We ran PET-OMat-S (machine-learned potential) on MgCd4Te5 (I-4m2) and found that its GH is 12.79 GPa, its Hill-averaged Young's modulus is 34.16 GPa, its C11 is 55.77 GPa, its C12 is 19.10 GPa, its C13 is 29.24 GPa and its C33 is 44.09 GPa.

We ran PET-OMAD-S (machine-learned potential) on orthorhombic BaCu2HfS4 (I222, No. 23) and found that its mean atomic volume is 22.6 A^3/atom.

We ran SevenNet-l3i5 (machine-learned potential) on tetragonal Y2AsO2 (I4/mmm, No. 139) and found that its GH is 24.30 GPa, its Hill-averaged Young's modulus is 65.07 GPa, its C11 is 143.3 GPa, its C12 is 81.36 GPa, its C13 is 16.49 GPa and its C33 is 113.5 GPa.

When tetragonal Cs2AgCl (P4/mmm, No. 123) is calculated with SevenNet-l3i5 (machine-learned potential) (remark: without LO-TO splitting), the highest Γ-point phonon frequency is 85 cm⁻¹.

When ScPdZnSn (F-43m) is calculated with optB86b-vdW, the mean atomic volume is 17.8 A^3/atom.

We ran MGGAC on tetragonal RhNbO4 (I41md, No. 109) and found that its theoretical Eg^dir is 1.627 eV.

We ran HSE on monoclinic Rb2KCu3Cl6 (C2/m, No. 12) (remark: doubtful: it includes the strain energy of another functional's geometry) and found that its energy of mixing ΔE_mix (reference states: KCuCl2 and RbCuCl2, both in space group R-3m) is 0.547 meV per atom.

We ran DD-PBE0 on 2H-YCuO2 (P63/mmc, No. 194) (-0.5% biaxial strain parallel to (0001)) and found that its theoretical Eg^dir is 4.488 eV.